DFT results

HfO2: polar orthorhombic HfO2 with 1 N, 1 Ti and 1 H added, and 1 Hf and 2 O removed, in charge state +2, structure a2933d by r²SCAN → energy from the start -0.59 eV
Ir₂BeAl in Fm3̄m by r²SCAN → volume 12 Å³/atom
Y₃PdAg₂In₃ in P6̄ by r²SCAN → net magnetic moment 0.0 μB/atom
(001) HfSnS₃ surface in Pnma by r2SCAN+rVV10 → surface energy 0.2 J/m2
neodymium phosphate in C222 by PBEsol (remark: 4f levels left out) → computed least direct gap 5.28 eV
Pt₁₁Bi in C2/m by r2SCAN+rVV10 → net magnetic moment 0.0 μB/atom
4H-SiC crystal grown in hydrogen (10^−1 bar, 1400 °C, anion share 1) with Al incorporated at 10^17.6 cm⁻³ and then heat-treated at 1200 °C by HSE06 with charged-cell correction (remark: hydrogen from H2 or its compound with the anion, whichever gives it the lower chemical potential) → acceptor level 0.213 eV
RaCuN in Cmcm by r2SCAN+rVV10 → computed band gap 0.0 eV
Li2PbCl6 in C2/m by HSE06 → computed least direct gap 2.90 eV
Ca2ZnN2 in I4/mmm by r2SCAN+rVV10 → density 3.65 g/cm³, energy above competing phases -113 meV/atom, cohesive energy 4.05 eV/atom
MgPo in F-43m by r2SCAN+rVV10 → density 5.33 g/cm³, energy above competing phases -367 meV/atom, cohesive energy 2.86 eV/atom; vs expt.: MgPo (NiAs type, P63/mmc): density = 6.7 g/cm³ (calculated from lattice parameters)
VRe₂Si₂ in P4/mbm by r²SCAN → density 11.56 g/cm³, energy above competing phases 310 meV/atom, cohesive energy 5.96 eV/atom, states at Fermi level 0.48 per eV per atom